With DFT (LDA), we obtain for the neutral sulfur self-interstitial in ordered MoS0.5Se1.5 (space group P-3m1) (36-atom supercell, elemental reference states) (remark: doubtful: it includes the strain energy of another functional's geometry) a formation energy E_f of 1.18 eV. Calculations on neutral bismuth on the tellurium site (3-fold site) in Bi2Sb2Se3Te3 (space group P-1) (supercell of 30 atoms) with PBE+D3(BJ) yield an average outward displacement of the defect's nearest neighbors of -0.074 angstrom and a maximum host-atom displacement Δr_max of 0.114 angstrom.